DFT results

compound & space group & functional & result \\
\hline
ThLi₂Cl₈ & C2/m, no. 12 & r2SCAN+rVV10 & EFG V_zz (Li) 0.127 ×10²¹ V/m²; asymmetry parameter of the electric field gradient at Li 0.39; magnitude of the Li quadrupole coupling constant 0.123 MHz; max. NQR freq. (Li) 0.063 MHz; EFG V_zz (Th) -22.1 ×10²¹ V/m²; asymmetry parameter of the electric field gradient at Th 0.19 \\
ReLa₂O₅ & I4/m, no. 87 & r2SCAN shifted to the HSE06 gap & refractive index at 589 nm (E ⊥ c) 2.36; refractive index along the c axis at 589 nm 2.55 \\